Simulation summary

| Compound | Case | Functional | Remark | Result |
|---|---|---|---|---|
| alpha-cristobalite SiO2 (101) surface carrying 4.9 × 10¹⁴ NH2/cm² | band of the Si-N stretch of NH2 bonded to Si (3 modes per cell) at the reacting site before the step N-H* + Hf(NEtMe)4 → N-Hf(NEtMe)3* + HNEtMe, 1.6 nm² surface cell | r²SCAN+rVV10 | one of several forms of this termination | mean length of the stretching bonds 1.707 Å; Cartesian force constant between the bond's two atoms (along the bond) 22.6 eV/Å² |
| amorphous Si3N4 with 4.3 NH2 and 4.3 NH per nm² | band of the antisymmetric C-H stretch of CH3 bonded to N (the 3rd highest in wavenumber of 3 such; 3 modes per cell) at the reacting site after the step N-H* + Hf(NMe2)4 → N-Hf(NMe2)3* + HNMe2, 1.2 nm² cell | r²SCAN+rVV10 | one small patch, and a learned potential made the glass; the product may have lower forms | mean length of the stretching bonds 1.103 Å; Cartesian force constant between the bond's two atoms (along the bond) 26.7 eV/Å² |
| hydroxylated (-111) surface of monoclinic HfO2 with 2.3 terminal OH/nm² and 2.3 bridging OH/nm² | band of the Mo-C stretch of C bonded to Mo and O (the higher in wavenumber of 2 such; one mode per cell) at the reacting site after the step Mo(CO)6 → Mo(CO)5* + CO, 1.3 nm² surface cell | r²SCAN+rVV10 | the product may have lower forms | mean length of the stretching bonds 1.977 Å; Cartesian force constant between the bond's two atoms (along the bond) 12.6 eV/Å²; share of the named motion in the band 62 % |
| p(2×2)-O on Ru(0001) at a quarter monolayer in hcp hollows | band of the Ru-C stretch of CH3 bonded to Ru (one mode per cell) at the reacting site after the step Pt(MeCp)Me3 → Pt(MeCp)Me2* + Me*, 1.0 nm² surface cell | rev-vdW-DF2 | the product may have lower forms | mean length of the stretching bonds 2.146 Å |